DFT results

Calculations on CaMg5Bi4 (P-3m1) with HSE06 yield a computed lowest direct bandgap of 0.637 eV.